DFT results

We ran r2SCAN+D3(BJ) on Bi substituting for Te in MgCd3Se2Te2 in Cmm2 (1 in 8) and found that its computed largest Eg near the Fermi energy is 0.328 eV and its computed E_LUMO − E_HOMO is 0.291 eV.
When the (11-20) surface of HgZn4S3Te2 in R3m (4.1 Å film) is calculated with PBEsol+D3(BJ), the ionization energy is 5.67 eV.
We ran SG4 on the (10-10) surface plane of BaAuO2 in R-3m (thickness t = 10.9 Å) (remark: doubtful: it includes the strain energy of another functional's geometry) and found that its surface energy is 0.52 J m⁻².
We ran HSE06 on V2CoAl in I4/mmm and found that its density of states N(E) averaged over approximately EF ± 0.4 eV is 0.372 states/eV per atom, its near-EF spin polarization is -8.25 % and its largest local magnetic moment (spin contribution) is 1.500 μ_B.
When the (0001) surface plane of InCrO3 in R-3 (thickness t = 9.4 Å) is calculated with r²SCAN, the net magnetic moment μ is 0.60 Bohr magnetons per atom.
We ran LDA on gallium replacing lead (Ga_Pb) in K2Pb2O3 in I2_13 (1/8 substitution) (remark: doubtful: it includes the strain energy of another functional's geometry) and found that its energy of substitution is -0.21 eV.
We ran MACE-MPA-0+D3(BJ) (machine-learned potential) on IrSb2 in P2_1/c and found that its heat of formation is -0.41 eV atom⁻¹.
When silver replacing gold (Ag_Au) (5-fold site) in Ba2Au3Zn4Ge in P-4m2 (x_Ag = 16.7%) is calculated with PBEsol, the density of states N(E) averaged over approximately EF ± 0.4 eV is 0.471 states/eV per atom.
We ran OFR2 on a neutral Y interstitial in Y3Zn2Al3 in Cmcm (48-atom cell) and found that its density of states N(E) averaged over approximately EF ± 0.4 eV is 0.637 states/eV per atom.
We ran r²SCAN on iron replacing nickel (Fe_Ni) in Rh7Ni2 in P-31m (1/6 substitution) and found that its energy of substitution is -0.51 eV.
We ran PBEsol on barium replacing potassium (Ba_K) (site 1 of 2) in ordered Cs1.5Rb0.5KSb in P3m1 (1/8 substitution) (remark: doubtful: the moment doesn't fit the electron count, so bands are partly filled on this k-mesh) and found that its total spin magnetic moment of the cell is 0.750 μ_B and its largest local magnetic moment (spin contribution) is 0.117 μ_B.
When gallium replacing aluminum (Ga_Al) (site 2 of 2) in Al2B3As3Sb2 in C2 (1/10 substitution) is calculated with HSE06, the energy of substitution is 0.09 eV.
We ran HSE06+D3(BJ) on a free-standing 2D crystal of Nb2Te in P4/nmm (2 ML) and found that its density of states N(E) averaged over approximately EF ± 0.2 eV is 0.588 states/eV per atom.
We ran PBEsol on a neutral Ti vacancy (site 1 of 2) in HfZrTiN3 in P2/m (24-atom cell, from the pure elements) and found that its E_f is 3.74 eV.
When MgLaAg in P-62m is calculated with HSE12, the computed VBM–CBM gap is 0.00 eV.
We ran PBEsol on Mg4Pd5Sn6 in Cm and found that its density of states N(E) averaged over approximately EF ± 0.4 eV is 0.395 states/eV per atom.
We ran HSE06 on Ca2AlO4 in I4/mmm and found that its density of states N(E) averaged over approximately EF ± 0.4 eV is 0.529 states/eV per atom.
When the (100) surface plane of ordered Ba0.5Ca0.5 in P4/nmm (thickness t = 9.3 Å) is calculated with PBEsol, the surface energy is 0.44 J m⁻².
When Ti6O in P-31c is calculated with SOGGA, the density of states N(E) averaged over approximately EF ± 0.4 eV is 0.851 states/eV per atom.
When ZrVN2 in P4/mmm is calculated with PBEsol (remark: doubtful: two programs disagree under PBEsol), the energy relative to the composition-weighted average of ZrN and VN in their Fm-3m forms is 152.2 meV atom⁻¹.
When L12 Fe3Ge is calculated with HSE06 (remark: doubtful), the near-EF spin polarization is -41.88 %.
We ran rev-vdW-DF2 on V2WFe in Fm-3m and found that its density of states N(E) averaged over approximately EF ± 0.4 eV is 0.899 states/eV per atom.
When the (111) surface of L12 Fe3Ni in Pm-3m (6.0 Å film) is calculated with r²SCAN, the density of states N(E) averaged over approximately EF ± 0.2 eV is 1.010 states/eV per atom, the near-EF spin polarization is -76.12 % and the largest local magnetic moment (spin contribution) is 2.984 μ_B.
When a (110)-oriented film of Au3In3Sn2 (~10 Å slab cut parallel to {110} of the tetragonal parent structure, with Sb occupying the outermost In sites) is calculated with r²SCAN, the computed VBM–CBM gap is 0.00 eV.
We ran r²SCAN on the (11-20) surface of TlMnAsI6 in P312 (3.7 Å film) and found that its ionization energy is 6.10 eV.
When the (100) surface plane of Ca2Ni2Zn in Immm (thickness t = 8.2 Å) is calculated with rev-vdW-DF2, the density of states N(E) averaged over approximately EF ± 0.2 eV is 0.573 states/eV per atom.
We ran HSE12 on V2Pt in I4/mmm and found that its density of states N(E) averaged over approximately EF ± 0.2 eV is 0.719 states/eV per atom and its mean Fermi speed is 4.693 10⁵ m/s.
We ran r2SCAN+D3(BJ) on a neutral aluminum vacancy (V_Al) in Ca5Zn2Al in Fmmm (32-atom supercell) and found that its density of states N(E) averaged over approximately EF ± 0.4 eV is 0.813 states/eV per atom.
We ran r2SCAN+SOC on the (10-10) surface plane of Ru5Ir in P-62m (thickness t = 8.1 Å) and found that its work function is 4.38 eV.
We ran r²SCAN on As substituting for N (next to 2 Ga and 2 In) in In2Ga2AlN5 in Cm (1 in 25) and found that its computed largest Eg near the Fermi energy is 0.738 eV and its computed E_LUMO − E_HOMO is 0.738 eV.
When the (11-20) surface plane of AuCoS2 in P6_3/mmc (thickness t = 8.3 Å) is calculated with r2SCAN+rVV10, the electron affinity χ is 5.54 eV.
When calcium replacing lanthanum (Ca_La) in La2Rh3AuSb4 in C222 (1/6 substitution) is calculated with r2SCAN+SOC (remark: doubtful: it includes the strain energy of another functional's geometry), the energy of substitution is 1.18 eV.